DFT-r2SCAN run on triclinic Cs2TiSnW2O16As2 (P1, no. 1) finished: heat of formation = -2.11 eV/atom